Simulation summary

Task: estimate the VASP (PBE) result for annealed Ge (top layer: 15 nm, Ga 3×10²⁰/cm³, substrate: Sb 1×10¹⁷/cm³, anneal: 700 °C, 1.2 s).
Answer: active dopant concentration at the surface 27.2 10¹⁹ cm⁻³

Task: estimate the VASP (LDA) result for annealed Ge (top layer: 30 nm, P 3×10²⁰/cm³, substrate: Al 1×10¹⁷/cm³, anneal: 800 °C, 15 s).
Answer: active dopant concentration at the surface 7.38 10¹⁹ cm⁻³

Task: estimate the r2SCAN solubility by mass action in a pair-diffusion simulation result for 35 nm of Si with 4×10²⁰ cm⁻³ P on 4×10¹⁸ cm⁻³ B, after 0.001 s at 1175 °C.
Answer: active dopant concentration at the surface 26.0 10¹⁹ cm⁻³

Q: What does r2SCAN solubility by mass action in a pair-diffusion simulation give for 20 nm of Si with 4×10²⁰ cm⁻³ As on 1×10¹⁸ cm⁻³ In, after 0.12 s at 1150 °C with 3 times the interstitials?
A: The active dopant concentration at the surface is 16.5 10¹⁹ cm⁻³.

Task: estimate the r2SCAN solubilities by mass action, with pair-diffusion equations result for annealed Ge (top layer: 31 nm, Ga 3.2×10²⁰/cm³, substrate: P 1×10¹⁷/cm³, anneal: 800 °C, 2.8 s).
Answer: active dopant concentration at the surface 31.9 10¹⁹ cm⁻³

Q: What does r2SCAN solubility by mass action in a pair-diffusion simulation give for annealed Si (top layer: 20 nm, P 6×10²⁰/cm³, substrate: In 5×10¹⁷/cm³, anneal: 1250 °C, 0.0029 s)?
A: The active dopant concentration at the surface is 33.1 10¹⁹ cm⁻³.

Task: estimate the r2SCAN solubilities by mass action, with pair-diffusion equations result for 60 nm of Ge with 2×10¹⁹ cm⁻³ Ga on 1×10¹⁶ cm⁻³ As, after 0.3 s at 750 °C.
Answer: active dopant concentration at the surface 2.00 10¹⁹ cm⁻³

Q: What does r2SCAN solubility by mass action in a pair-diffusion simulation give for 40 nm As-doped Si (6×10²⁰ cm⁻³) on B-doped Si (1×10¹⁸ cm⁻³) after annealing at 1250 °C for 0.0015 s with 4 times the interstitial concentration?
A: The active dopant concentration at the surface is 23.4 10¹⁹ cm⁻³.